Simulation summary

A Pd_Ge center in chalcopyrite magnesium germanium arsenide (1 out of 8) was studied in DFT-r2SCAN, where its cell parameter a equals 5.984 Å, its c-axis lattice parameter equals 11.00 Å, its average distance from the dopant site to its 4 nearest neighbors equals 2.424 Å and its change in average atomic volume equals -0.215 %.

Na substituting for Ca in Ba2CaBiO6 [R-3] (1 in 4) was studied in DFT-r2SCAN, where its cell parameter a equals 6.155 Å, its c-axis lattice parameter equals 14.74 Å, its average distance from the dopant site to its 6 nearest neighbors equals 2.291 Å and its change in average atomic volume equals -0.244 %.

Within DFT-PBEsol, Sc₂CdS₄ [Fd3̄m] is found to have a cell parameter a of 10.67 Å, a mass per unit volume of 3.612 g/cm3, a mean nearest-neighbour distance of 2.519 Å and an average nearest-neighbor distance around Cd (CN = 4) of 2.501 Å. Measurements on it find a = 10.733 Å (spinel).

A Te_Ru center in TiSi2-type RuAl₂ (1 out of 8) was studied in DFT-r2SCAN, where its cell parameter a equals 4.710 Å, its b-axis length equals 8.151 Å, its c-axis lattice parameter equals 9.060 Å, its average distance from the dopant site to its 10 nearest neighbors equals 2.788 Å and its change in average atomic volume equals 5.438 %.